## iron diboride, slab cut parallel to the (10-10) plane, about 10 Å thick
DFT (PBEsol) results
density of states within about 0.2 eV of the Fermi energy: 0.402 states/eV per atom
spin polarization P close to the Fermi level: -8.10 %
maximum site-projected spin moment: 0.796 Bohr magnetons

## Zr6SiSb2 (P-62m), (10-10) surface, 13.0 Å film
DFT (r2SCAN) results
work function φ: 3.74 eV

## Zr4NO (I41md), (110) surface plane, 5.4 Å film
vdW-DF3-opt2 results
work function φ: 3.71 eV

## arsenic (P-3m1), neutral arsenic self-interstitial (As_i), 36-atom cell, from the pure elements
optB88-vdW results
remark: doubtful: it includes the strain energy of another functional's geometry
energy of formation: 2.25 eV

## Zr2Hf3S4Se6 (Cm), two-dimensional (2D) nanosheet, 1 layer
HSE06+D3 results
calculated band-gap energy: 1.41 eV

## Ni3Ta2 (P4/nmm), (100) surface plane, 6.3 Å film
DFT (r2SCAN) results
density of states within about 0.2 eV of the Fermi energy: 0.974 states/eV per atom

## Au2Cu3Zn3 (Pmmm)
DFT (PBEsol) results
density of states within about 0.4 eV of the Fermi energy: 0.283 states/eV per atom

## Co4Fe2CGe2, slab cut parallel to the (101) plane, about 12 Å thick ({111} on the underlying cubic axes)
hybrid DFT (HSE06) results
remark: doubtful
work function φ: 4.36 eV

## FePd2Ni (P4/mmm)
DFT (PBEsol) results
remark: doubtful: the cell and its end members may not have kept one structure
ΔE_mix vs. Pm-3m Ni3Fe and Pm-3m Pd3Fe: 28.62 meV per atom

## InNb5 (P4/mmm), neutral missing indium atom (VIn), 24-atom cell
DFT (r2SCAN) results
average nearest-neighbor outward relaxation at the defect site: -0.048 angstrom
maximum host-atom displacement: 0.105 angstrom

## AlInO3 (R3c), (11-20) surface plane, 7.7 Å film
hybrid DFT (HSE06) results
electron affinity (EA): 4.08 eV

## RuZrBa2O6 (I4/mmm)
DFT (PBEsol) results
density of states within about 0.4 eV of the Fermi energy: 0.297 states/eV per atom
spin polarization P close to the Fermi level: -56.82 %
maximum site-projected spin moment: 1.175 Bohr magnetons

## Mo4WCr7V2Ta2 (I-42m)
DFT (r2SCAN) results
cell volume per atom: 13.8 Å^3/atom

## Pt8Sb (I4/mmm)
DFT (r2SCAN) results
density of states within about 0.2 eV of the Fermi energy: 0.990 states/eV per atom

## HfCa2O4 (Pbam), (100) surface plane, 11.4 Å film
mTASK results
ionisation energy: 5.43 eV

## RaAgPoF (P4/nmm), (100) surface, 7.0 Å film
DFT (r2SCAN) results
electron affinity (EA): 2.23 eV